Simulation summary

Crystal & Space group & System & Functional & Remark & Electron affinity [eV] \\
\hline
CsAlSe2 & Ama2 & (110) surface, 8.3 Å film & HSE06 & - & 2.39 \\
Ra$_{2}$TeH$_{2}$ & - & (101) film, around 8 Å in thickness, indices relative to the ordered structure's axes & HSE12s & - & 0.81 \\
ordered In$_{0.5}$Al$_{0.5}$Se & P$\bar{1}$ & (100)-oriented surface, film thickness 4.9 Å & HSE06 & - & 3.44 \\
SrCa$_{2}$Te$_{3}$ & Immm & (010)-oriented surface, film thickness 16.1 Å & optB88-vdW & - & 2.99 \\
SnP$_{2}$O$_{6}$F$_{2}$ & P$\bar{3}$ & sheet, 2-layer slab & HLE17 & - & 5.74 \\
ordered Mg$_{0.5}$Zn$_{0.5}$S & P3m1 & (11$\bar{2}$0)-oriented surface, film thickness 5.8 Å & HSE06 & - & 2.80 \\
AlHfNbO6 & P42nm & (100) surface, 9.3 Å film & PBEsol & - & 5.07 \\
MgBe$_{2}$P$_{2}$ & P$\bar{3}$m1 & (10$\bar{1}$1)-oriented surface, film thickness 14.0 Å & r2SCAN & - & 2.97 \\
BaNbRhO$_{6}$ & P312 & (11$\bar{2}$0)-oriented surface, film thickness 5.3 Å & r2SCAN & - & 5.24 \\
Ba$_{4}$Bi$_{2}$S & C2/m & (100)-oriented surface, film thickness 12.3 Å & r2SCAN & - & 1.84 \\
Bi$_{2}$Se$_{2}$Te & - & substitutional S impurity at the Se site ($\mathrm{S_{Se}}$) (3-fold site) in a sheet, S doping level: 25% & HSE06 & doubtful & 4.38 \\
LiBiF4 & I41/a & (101) surface, 9.6 Å film & HSE06 & - & 1.42 \\